First-principles data

ruthenium tetraphosphide (RuP4) in P4_12_12, temperature: 600, bands: hse06, carriers: holes, doping: 19 / AMSET without the carriers' screening of phonons (r²SCAN's bands fitted to HSE06's, without spin-orbit coupling) / hole mobility at 600 K (AMSET): 52 cm²/(V s) / AMSET-calculated p-type mobility at 600 K along the axis with the second-highest mobility: 51 cm²/(V s) / relative contribution of polar optical phonons to hole scattering in the pure crystal at 600 K: 90 % / inverse hole lifetime due to polar phonons in the impurity-free crystal at 600 K: 37.1 per ps / AMSET carrier mobility at a p-type doping level of 10¹⁹ cm⁻³ and T = 600 K: 41 cm²/(V s) / p-type conductivity at p = 10¹⁹ cm⁻³ and 600 K (AMSET): 66 S/cm